Computed values

When the band of the symmetric C-H stretch of CH3 bonded to C (mixed with the symmetric C-H stretch of CH2 bonded to two C; one mode per cell) at the reacting site before the step O-H* + O-Si(nPr)Cl2* → (O)2Si(nPr)Cl* + HCl (earlier: Si(nPr)Cl3 binds at O-H and loses Cl as HCl) on amorphous SiO2 with 4.1 OH per nm² (1.5 nm² cell) is calculated with rev-vdW-DF2 (remark: one small patch, and a learned potential made the glass), the mean length of the stretching bonds is 1.102 Å.
We ran rev-vdW-DF2 on the band of the antisymmetric C-F stretch of CF bonded to C and two F (the higher in wavenumber of 2 such; one mode per cell) at the reacting site after the step OH* + CF3COOH → O2CCF3* + H2O on hydroxylated monoclinic HfO2(-111), with 2.3 terminal OH and 2.3 bridging OH per nm² (1.3 nm² cell) (remark: the product may have lower forms) and found that its mean length of the stretching bonds is 1.342 Å.